DFT results

NiPd₂Cd(111) in P4/mmm
functional: DFT (PBEsol)
surface formation energy: 1.39 J/m^2

InMo₃F₁₂(010) in P2₁/c
functional: r2SCAN meta-GGA
surface formation energy: 0.96 J/m^2